{"compound": "Ba2SnTe3", "space_group": "P-3m1", "system": "neutral Ba vacancy, 24-atom cell", "method": "HSE06", "remark": "doubtful: the cell, or its vacuum, may be too small for this result", "mean outward shift of the defect site's first shell of neighbours [Å]": 0.232, "largest shift of a host atom [Å]": 0.338}
{"compound": "Sr-Au-Zn-Ga compound SrAu2ZnGa", "space_group": "#119", "system": "neutral Ga-on-Au antisite, 25-atom cell", "method": "r2SCAN", "mean outward shift of the defect site's first shell of neighbours [Å]": -0.108, "largest shift of a host atom [Å]": 0.149}
{"compound": "calcium indium nitride Ca9In3N2", "space_group": "#164", "system": "neutral N monovacancy, 28-atom cell", "method": "r2SCAN", "mean outward shift of the defect site's first shell of neighbours [Å]": 0.153, "largest shift of a host atom [Å]": 0.191}
{"compound": "ordered Ba0.5Sr0.5Ge", "space_group": "#26", "system": "neutral Sr monovacancy, 32-atom cell", "method": "r2SCAN", "mean outward shift of the defect site's first shell of neighbours [Å]": 0.095, "largest shift of a host atom [Å]": 0.193}